Si dangling bond (backed by two Si and one O) with added O near the interface of HfO2 on Si(001), distance from interface 2 0.6 Å, within Si, underside (001) face adjoining HfO$_2$; DFT (r2SCAN) (remark: one site in one model; shallow levels aren't counted; a lower structure may be missing; the passivant also bonds to other atoms); defect charge stable across the Si bandgap -1 e
amorphous ternary oxide containing gallium and zinc in a mole ratio of 1 to 5, Zn atom (bonded to 4 O; 3.71 Å from the defect) at interstitial H (charge +1; as a hydroxyl; nearest metals Ga at 2.4 Å, Zn at 2.4 Å, Zn at 2.5 Å, Ga at 2.6 Å and Zn at 2.7 Å); HSE06 on r²SCAN geometries (remark: such values missed their lab check; a learned potential made the glass; the sign means little, as η is near 1); ⁶⁷Zn NMR quadrupolar coupling parameter C_Q -16.5 MHz
H-decorated O vacancy near the interface of amorphous HfO$_2$ on amorphous Al$_2$O$_3$, at a depth of 0.1 Å in amorphous Al$_2$O$_3$ from interface 1; DFT (r2SCAN) (remark: one site in one model; a lower structure may be missing; the passivant doesn't stay bonded at the defect; its depth differs with its charge; not checked against measurements); E$_b$(H) at E$_F$ = E$_V$ of a-HfO$_2$ (vs. free H atom, E$_b$ > 0 means bound) 4.83 eV; H binding energy with E$_F$ at midgap of a-HfO$_2$ (free-atom reference, positive = bound) 2.61 eV
amorphous phase of In-Ga-Zn-O with 1:2:1 cation stoichiometry, O atom (bonded to 1 In, 1 Ga and 1 Zn; 3.87 Å from the defect) at an O vacancy with one H 2.4 Å away (charge -1; as H on metal; the missing O was bonded to 3 Ga; the metals nearest to the vacant site are Ga at 1.4 Å, Zn at 2.0 Å, Ga at 2.3 Å, Zn at 3.0 Å and Ga at 3.2 Å); DFT (r2SCAN) (remark: such values missed their lab check; a learned potential made the glass; metals trap two of the electrons, and in HSE06 such forms are almost never as stable as charge +1); ¹⁷O QCC (C_Q) 6.03 MHz; η (EFG) 0.04
Mo(100) slab, initially bare, with H surface coverage of 15.2 atoms per square nanometre, reaction H(g) → H(surface), 0.79 nm² supercell; r²SCAN+rVV10 (remark: this method missed its lab check; r2SCAN+rVV10's magnetism here may be an artefact); average reaction energy from zero to this coverage -3.03 eV
amorphous ternary oxide containing gallium and zinc in a mole ratio of 2 to 1, O atom (of a hydroxyl; neighbours Ga at 1.91 Å (which has 5 O), Zn at 1.93 Å (4 O); H at 0.984 Å; 0.98 Å from the defect) at interstitial H (charge +1; as a hydroxyl; nearest metals Ga at 2.4 Å, Ga at 2.5 Å, Zn at 2.5 Å, Ga at 2.6 Å and Ga at 3.4 Å); HSE06 on r²SCAN geometries (remark: such values missed their lab check; a learned potential made the glass; includes a lasting rearrangement of the glass); ¹⁷O QCC (C_Q) -5.65 MHz; η (EFG) 0.76
boron nitride in F-43m, no. 216, interstitial Zn, lowest-energy structure on the migration pathway; DFT-PBEsol (remark: not checked against measurements); P$_{min}$ (q = 0), lowest principal value of the elastic dipole tensor P$_{ij}$ (P > 0 for expansion) 35.0 eV; intermediate principal elastic dipole component, charge 0 (sign convention: positive = expansive) 41.8 eV; largest eigenvalue of the defect force-dipole tensor at charge 0 (positive when the defect expands the lattice) 69.3 eV
wurtzite zinc monoxide in P6$_3$mc, no. 186, Pb replacing Zn, spin-polarized, total moment 1 μB at charge state +1 and 0 μB at charge state 0; HSE06 + one-dimensional multiphonon theory (remark: near or past the s-wave limit, so it only shows fast capture; such values missed their lab check badly, and real capture can be far faster); direct NMP electron capture cross section, 300 K, charge state +1 6.2e-13 cm²; direct NMP electron capture cross section, 150 K, charge state +1 9.8e-13 cm²; direct NMP electron capture cross section, 450 K, charge state +1 5e-13 cm²; electron trapping coefficient at 300 K via direct multiphonon emission, trap charge state +1 prior to capture 1.5e-05 cm³/s; local Arrhenius activation energy of the electron-capture cross-section σ$_n$ at about 300 K, trap charge +1 before capture -0.01 eV
amorphous ternary oxide containing indium and gallium in a mole ratio of 1 to 5, O atom (neighbours Ga at 1.86 Å (which has 4 O), Ga at 1.90 Å (4 O), In at 2.09 Å (5 O); 2.36 Å from the defect) at an O vacancy holding one H (charge +1; as H on metal; the missing O was bonded to 1 In and 2 Ga; nearest metals Ga at 1.7 Å, In at 2.1 Å, Ga at 2.3 Å, Ga at 3.2 Å and Ga at 3.4 Å); HSE06 on r²SCAN geometries (remark: such values missed their lab check; a learned potential made the glass); ¹⁷O QCC (C_Q) 6.56 MHz; η (EFG) 0.28
a shorted capacitor of wurtzite Al0.67Sc0.33N (0001) between Ti-ended TiN(111) electrodes, 8 cation planes thick, ordered alloy with zigzag chains of the rarer cation, rock-salt TiN strained to fit the film, abrupt single-domain model, with Ru in place of the metal of the electrode's first plane at its top interface, polarized away from the top interface; PBEsol with a finer k-mesh on r²SCAN+rVV10 geometries (remark: the same calculation in HSE06 missed its lab check; the electrode is strained by up to 5.6%; an electrode reconstructed); n-type SBH (polarization away from the interface) 1.41 eV; electron SBH at the interface on the head side of the polarization vector 1.37 eV; hole barrier height for polarization directed away from the interface 1.43 eV; Schottky barrier for holes Φ$_{Bp}$ (P toward the contact) 1.46 eV
m-zirconium(IV) oxide, defect pair of Ti replacing Zr and N replacing O, ground-state structure at each charge state q; hybrid DFT (HSE06) (remark: the supercell may bias an open shell's anisotropy; a charge isn't stable at this strain; not checked against measurements); change in charged-state formation energy at E$_F$ = VBM, q = +2, hydrostatic ΔV/V = +1.5% 38 meV; ΔE$_{form}$ (+2% biaxial strain, (001) plane, q = +2, E$_F$ at VBM) 168 meV
amorphous ternary oxide containing indium and zinc in a mole ratio of 1 to 5, Zn atom (with a share of the trapped electrons; neighbours O at 1.92, 2.01 and 2.01 Å; nearest metal In at 2.52 Å; 1.91 Å from the defect) at an O vacancy with one H 3.5 Å away (charge -1; as H on metal; the missing O was bonded to 1 In and 3 Zn; the metals nearest to the vacant site are In at 1.6 Å, Zn at 1.9 Å, Zn at 2.6 Å, Zn at 2.6 Å and Zn at 3.0 Å); LAK ΔSCF on r²SCAN geometries (remark: not checked against measurements; a learned potential made the glass; metals trap two of the electrons, and in HSE06 such forms are almost never as stable as charge +1; includes a lasting rearrangement of the glass; without the cell's charged background, about 0.2 eV higher per unit of positive charge); Zn 2p core-level shift (CLS) from the mean Zn binding energy in the pristine film 0.36 eV
product complex of the gas-phase protolysis Rh(EtCp)(cod) + HI → Rh(cod)I + EtCpH, singlet; EtCpH: 1-ethylcyclopentadiene, cod: 1,5-cyclooctadiene; ωB97X-D3(BJ); r_Rh–C (bond cleaved in the reaction) 2.15 angstrom; Mayer bond index of the Rh-C bond that the reaction cleaves 2.31; r_H–I (bond cleaved in the reaction) 2.74 angstrom; Mayer bond index of the H-I bond that the reaction cleaves 0.00; Rh–I distance (bond formed in the reaction) 2.72 angstrom; Mayer bond order (MBO) of the Rh–I bond created during the reaction 0.79
amorphous In-Ga-Zn oxide (In:Ga:Zn = 2:1:1), In atom (bonded to 6 O; 3.85 Å from the defect) (the lower in coupling of 2 such) at an O vacancy holding two H (charge 0; as two H on metals; the missing O was bonded to 3 In; nearest metals In at 1.9 Å, In at 2.1 Å, In at 2.3 Å, In at 3.1 Å and Ga at 3.4 Å); DFT (r2SCAN) (remark: such values missed their lab check, which had only other elements; a learned potential made the glass); C_Q (e²qQ/h) of ¹¹⁵In 123 MHz; η (EFG) 0.58
amorphous Ga-Zn oxide (Ga:Zn = 5:1), O atom (bonded to 3 Ga; 2.94 Å from the defect) at an O vacancy with two H 2.7 and 4.2 Å away (charge +2; as one H on metal and a hydroxyl; the missing O was bonded to 3 Ga; the metals nearest to the vacant site are Ga at 2.0 Å, Ga at 2.1 Å, Ga at 2.4 Å, Ga at 2.8 Å and Ga at 3.4 Å); HSE06 on r²SCAN geometries (remark: such values missed their lab check; a learned potential made the glass); ¹⁷O QCC (C_Q) 5.70 MHz
an extra Be atom in amorphous ZrB2, relaxed from the largest voids, mean over sites; PBEsol on r²SCAN geometries (remark: not checked against measurements; a learned potential made the glass); solution energy relative to bulk Be -0.47 eV